First-principles data

## tetragonal AlCa2Ga3Pt4 (space group P-4m2)
DFT-PBEsol results
mean density of states in a window of roughly ±0.4 eV centred on E_F: 0.406 states/eV per atom

## cubic Ca2O7Ru2 (space group Fd-3m), ruthenium-site rhenium, 1 in every 8 substituted
DFT-PBEsol results
remark: doubtful: two programs disagree under PBEsol
mean density of states in a window of roughly ±0.4 eV centred on E_F: 0.493 states/eV per atom
total magnetization of the cell: 0.993 μB
max. atomic spin moment m_s: 0.822 μB

## trigonal Se4SnTi (space group P-3m1), tin-site gallium, 1 in every 8 substituted
rVV10 results
mean density of states in a window of roughly ±0.4 eV centred on E_F: 0.412 states/eV per atom

## monoclinic P2Pt5 (space group C2/c)
DFT (LDA) results
mean density of states in a window of roughly ±0.4 eV centred on E_F: 0.436 states/eV per atom

## monoclinic FeNi3P2 (space group C2/c)
SG4 results
mean density of states in a window of roughly ±0.4 eV centred on E_F: 0.480 states/eV per atom

## monoclinic Hf2N6Sc3Zr (space group C2/m), neutral missing nitrogen atom (site 2 of 2), supercell of 36 atoms
DFT-PBEsol results
mean density of states in a window of roughly ±0.4 eV centred on E_F: 0.229 states/eV per atom

## HfCuZn4 (space group Cmmm)
GAM results
mean density of states in a window of roughly ±0.4 eV centred on E_F: 0.368 states/eV per atom

## rhombohedral Mg4MnN8Ta3 (space group R-3m), neutral manganese-on-tantalum antisite defect, supercell of 32 atoms
DFT-r2SCAN results
mean density of states in a window of roughly ±0.4 eV centred on E_F: 0.251 states/eV per atom
spin polarization near the Fermi level: 48.10 %
total magnetization of the cell: 12.06 μB
max. atomic spin moment m_s: 3.956 μB